Simulation summary

Task: estimate the HSE06-D3(BJ)//r2SCAN+rVV10 result for the reaction Al* + Hacac(g) → Al(acac)* + H* (on O) at a top Al atom (originally bonded to 3 O) on amorphous Al2O3 at zero adsorbate coverage (simulation cell with a 1.11 nm² cross-section parallel to the surface) (remark: not checked against measurements; one patch of a glass that a learned potential made).
Answer: reaction energy of the ligand's uptake -3.08 eV

Task: estimate the RPBE//r2SCAN+rVV10 result for the reaction Ga(CH3)2* + F* + Al(CH3)3(g) → Ga(CH3)3* + AlF(CH3)2(g) at a top Ga atom (originally bonded to 5 F) on 5-fold site on the GaF3(01-12) surface (simulation cell with a 2.01 nm² cross-section parallel to the surface) (remark: not checked against measurements; a state may be metastable).
Answer: reaction energy of the ligand's uptake -0.37 eV

Task: estimate the rev-vdW-DF2//r2SCAN+rVV10 result for the reaction Co(hfac)* + Cl* + Hhfac(g) → Co(hfac)2* + HCl(g) at a top Co atom (originally bonded to 5 Cl) on (10-14) CoCl2 (simulation cell with a 1.49 nm² cross-section parallel to the surface) (remark: not checked against measurements; crowded by its periodic images).
Answer: reaction energy of the ligand's uptake 0.16 eV

Task: estimate the HSE06-D3(BJ)//r2SCAN+rVV10 result for the reaction Li* + F* + HNMe2(g) → Li(NMe2)* + HF(g) at a top Li atom (originally bonded to 5 F) on (100) LiF (simulation cell with a 1.18 nm² cross-section parallel to the surface) (remark: not checked against measurements).
Answer: reaction energy of the ligand's uptake 2.78 eV

Q: What does rev-vdW-DF2//r2SCAN+rVV10 give for the reaction Ga* + Hhfac(g) → Ga(hfac)* + H* (on O) at a top Ga atom (originally bonded to 3 O) on clean β-Ga2O3(010) (simulation cell with a 1.37 nm² cross-section parallel to the surface) (remark: not checked against measurements; the surface is metastable, as it has a lower form)?
A: The reaction energy of the ligand's uptake is -2.60 eV.

Task: estimate the rev-vdW-DF2//r2SCAN+rVV10 result for the reaction Cu(C2H5)* + Cl* + C2H6(g) → Cu(C2H5)2* + HCl(g) at a top Cu atom (originally bonded to 4 Cl) on (001) CuCl2 (simulation cell with a 1.67 nm² cross-section parallel to the surface) (remark: not checked against measurements; a lower magnetic state may exist; a state may be metastable; an electron also moves, which the equation doesn't show; its electronic state is in doubt).
Answer: reaction energy of the ligand's uptake 1.39 eV

Q: What does r2SCAN+rVV10 give for the reaction Hf(CF3COO)3* + CF3COOH(g) → Hf(CF3COO)4* + H* (on O) at a top Hf atom (originally bonded to 5 O) on amorphous HfO2 at zero adsorbate coverage (simulation cell with a 1.19 nm² cross-section parallel to the surface) (remark: not checked against measurements; a state may be metastable; crowded by its periodic images; one patch of a glass that a learned potential made)?
A: The reaction energy of the ligand's uptake is -1.19 eV.

Q: What does ωB97M-V//r2SCAN+rVV10 give for the reaction Zn* + F* + H2O(g) → Zn(OH)* + HF(g) at a top Zn atom (originally bonded to 4 F and 1 O) on fluorinated ZnO(10-10) in the wurtzite structure, 11.9×10¹⁴ F/cm² (simulation cell with a 1.34 nm² cross-section parallel to the surface) (remark: not checked against measurements; the surface is metastable, as it has a lower form)?
A: The reaction energy of the ligand's uptake is -0.02 eV.

Task: estimate the r2SCAN+rVV10 result for the reaction Pb* + F* + CH4(g) → Pb(CH3)* + HF(g) at a top Pb atom (originally bonded to 7 F) on β-PbF2(111) (1.35 nm² cell) (remark: not checked against measurements).
Answer: reaction energy of the ligand's uptake 2.30 eV

Q: What does RPBE//r2SCAN+rVV10 give for the reaction Sc* + F* + C2H6(g) → Sc(C2H5)* + HF(g) at a top Sc atom (originally bonded to 5 F) on 5-fold site on the ScF3(100) surface (simulation cell with a 1.62 nm² cross-section parallel to the surface) (remark: not checked against measurements)?
A: The reaction energy of the ligand's uptake is 3.29 eV.

Task: estimate the RPBE//r2SCAN+rVV10 result for the reaction AlBr2* + F* + SiBr4(g) → AlBr3* + SiFBr3(g) at the added Al atom (originally bonded to 5 F) on α-AlF3(01-12) with a single AlF3 ad-unit (simulation cell with a 1.92 nm² cross-section parallel to the surface) (remark: not checked against measurements; a state may be metastable).
Answer: reaction energy of the ligand's uptake 0.10 eV

Q: What does rev-vdW-DF2//r2SCAN+rVV10 give for the reaction Zr(CH3)* + F* + Al(CH3)3(g) → Zr(CH3)2* + AlF(CH3)2(g) at a top Zr atom (originally bonded to 6 F) on β-ZrF4(-111) (1.80 nm² cell) (remark: not checked against measurements)?
A: The reaction energy of the ligand's uptake is 0.73 eV.

Q: What does rev-vdW-DF2//r2SCAN+rVV10 give for the reaction Ir(hfac)* + Hhfac(g) → Ir(hfac)2* + 0.5 H2(g) at the added Ir atom (originally bonded to 3 Ir) on Ir(111) with one atom added on the surface (simulation cell with a 1.59 nm² cross-section parallel to the surface) (remark: not checked against measurements)?
A: The reaction energy of the ligand's uptake is -1.48 eV.

Q: What does HSE06-D3(BJ)//r2SCAN+rVV10 give for the reaction Ni(CO)* + CO(g) → Ni(CO)2* at the added Ni atom (originally bonded to 4 Cl) on (10-14) surface of NiCl2 with one extra NiCl2 unit (simulation cell with a 1.44 nm² cross-section parallel to the surface) (remark: not checked against measurements; another spin state is close in energy)?
A: The reaction energy of the ligand's uptake is -0.34 eV.

Task: estimate the HSE06-D3(BJ)//r2SCAN+rVV10 result for the reaction Hf* + F* + Hhfac(g) → Hf(hfac)* + HF(g) at a top Hf atom (originally bonded to 6 F) on amorphous HfF4 (simulation cell with a 1.39 nm² cross-section parallel to the surface) (remark: not checked against measurements; one site of one small amorphous model).
Answer: reaction energy of the ligand's uptake -0.61 eV

Q: What does RPBE//r2SCAN+rVV10 give for the reaction Zr(NMe2)* + F* + Ga(NMe2)3(g) → Zr(NMe2)2* + GaF(NMe2)2(g) at a top Zr atom (originally bonded to 6 F) on β-ZrF4(100) (1.54 nm² cell) (remark: not checked against measurements; a state may be metastable)?
A: The reaction energy of the ligand's uptake is 0.96 eV.

Q: What does RPBE//r2SCAN+rVV10 give for the reaction LaCl* + F* + SiCl4(g) → LaCl2* + SiFCl3(g) at a top La atom (originally bonded to 9 F) on (0001) LaF3 (simulation cell with a 1.33 nm² cross-section parallel to the surface) (remark: not checked against measurements)?
A: The reaction energy of the ligand's uptake is -0.35 eV.

Q: What does RPBE//r2SCAN+rVV10 give for the reaction Y* + F* + Hhfac(g) → Y(hfac)* + HF(g) at a top Y atom (originally bonded to 8 F) on (010) YF3 (simulation cell with a 1.66 nm² cross-section parallel to the surface) (remark: not checked against measurements)?
A: The reaction energy of the ligand's uptake is 0.86 eV.

Q: What does HSE06-D3(BJ)//r2SCAN+rVV10 give for the reaction Si* + F* + CH4(g) → Si(CH3)* + HF(g) at a top Si atom (originally bonded to 3 O and 1 F) on α-cristobalite SiO2(101) with an F coverage of 4.9 nm⁻² (simulation cell with a 1.63 nm² cross-section parallel to the surface) (remark: not checked against measurements)?
A: The reaction energy of the ligand's uptake is 1.27 eV.

Task: estimate the ωB97M-V//r2SCAN+rVV10 result for the reaction Ag(PMe3)* + PMe3(g) → Ag(PMe3)2* at a top Ag atom (originally bonded to 4 Cl) on (100) AgCl (simulation cell with a 1.81 nm² cross-section parallel to the surface) (remark: not checked against measurements; a state is an ion pair, not a neutral adsorbed molecule; a state may be metastable; the whole slab distorted, so it may not be the real surface).
Answer: reaction energy of the ligand's uptake -0.68 eV

Task: estimate the HSE06-D3(BJ)//r2SCAN+rVV10 result for the reaction Ti(HCOO)2* + HCOOH(g) → Ti(HCOO)3* + H* (on O) at a top Ti atom (originally bonded to 5 O) on bare anatase TiO2(101) (simulation cell with a 1.55 nm² cross-section parallel to the surface) (remark: not checked against measurements; a state may be metastable).
Answer: reaction energy of the ligand's uptake -0.68 eV

Task: estimate the rev-vdW-DF2//r2SCAN+rVV10 result for the reaction In(Me2amd)* + F* + H(Me2amd)(g) → In(Me2amd)2* + HF(g) (Me2amd = N,N'-dimethylacetamidinate) at a top In atom (originally bonded to 3 O and 3 F) on F-terminated bixbyite In2O3(111) (3.4 F nm⁻²) (simulation cell with a 1.78 nm² cross-section parallel to the surface) (remark: not checked against measurements; a state may be metastable).
Answer: reaction energy of the ligand's uptake 0.66 eV

Task: estimate the HSE06-D3(BJ)//r2SCAN+rVV10 result for the reaction Fe* + Cl* + H2(g) → FeH* + HCl(g) at a top Fe atom (originally bonded to 5 Cl) on FeCl2(10-14) (1.50 nm² cell) (remark: not checked against measurements; a structure isn't fully relaxed).
Answer: reaction energy of the ligand's uptake 1.78 eV

Q: What does r2SCAN+rVV10 give for the reaction Ba* + F* + Al(CH3)3(g) → Ba(CH3)* + AlF(CH3)2(g) at a top Ba atom (originally bonded to 7 F) on (111) BaF2 (simulation cell with a 1.48 nm² cross-section parallel to the surface) (remark: not checked against measurements)?
A: The reaction energy of the ligand's uptake is 1.01 eV.

Q: What does r2SCAN+rVV10 give for the reaction Al* + F* + HCl(g) → AlCl* + HF(g) at a top Al atom (originally bonded to 4 F and 2 O) on amorphous AlOF (after surface restructuring, in a cell of 1.39 nm²) (remark: not checked against measurements; one site of one small amorphous model)?
A: The reaction energy of the ligand's uptake is 0.23 eV.

Task: estimate the rev-vdW-DF2//r2SCAN+rVV10 result for the reaction Cd* + F* + HCl(g) → CdCl* + HF(g) at a top Cd atom (originally bonded to 7 F) on (111) CdF2 (simulation cell with a 1.50 nm² cross-section parallel to the surface) (remark: not checked against measurements).
Answer: reaction energy of the ligand's uptake -0.73 eV

Task: estimate the RPBE//r2SCAN+rVV10 result for the reaction Mn* + Cl* + Hacac(g) → Mn(acac)* + HCl(g) at a top Mn atom (originally bonded to 5 Cl) on MnCl2(10-14) (1.58 nm² cell) (remark: not checked against measurements).
Answer: reaction energy of the ligand's uptake 0.74 eV

Q: What does rev-vdW-DF2//r2SCAN+rVV10 give for the reaction Sn* + CF3COOH(g) → Sn(CF3COO)* + H* (on O) at a top Sn atom (originally bonded to 5 O) on (110)-oriented rutile SnO2 with a bare surface (simulation cell with a 1.29 nm² cross-section parallel to the surface) (remark: not checked against measurements; sensitive to the slab's thickness)?
A: The reaction energy of the ligand's uptake is -2.60 eV.

Task: estimate the HSE06-D3(BJ)//r2SCAN+rVV10 result for the reaction ZrCl2* + F* + HCl(g) → ZrCl3* + HF(g) at a top Zr atom (originally bonded to already come out onto the surface, 6.4 Å from its site, and has 6 F) on F-covered monoclinic ZrO2(-111), 18.0 F atoms/nm² (after surface restructuring, in a cell of 1.33 nm²) (remark: not checked against measurements; the surface has many rebuilt forms, and lower ones may exist; the surface is metastable, as it has a lower form).
Answer: reaction energy of the ligand's uptake 0.15 eV